Simulation summary

* 4H-SiC (space group P63mc), N on C's site next to a vacancy of Si, 4H polytype, charge -3, Cs symmetry, atom: the defect's N, with 3 Si as neighbours: PBEsol at r2SCAN's lattice Einstein frequency along the stiffest axis (all other atoms fixed) 760 cm^-1
* monoclinic HfO2 (space group P21/c), S on O's site next to Si on Hf's site, charge 0, at a 4-fold site of O, C1 symmetry, atom: the defect's Si, with 4 O and 1 S as neighbours: r2SCAN Einstein frequency along the stiffest axis (all other atoms fixed) 591 cm^-1, middle principal Einstein frequency of the atom with the rest of the lattice held fixed 535 cm^-1, Einstein-oscillator wavenumber ν̃_E for one atom vibrating along its axis of smallest force constant in an otherwise rigid lattice 438 cm^-1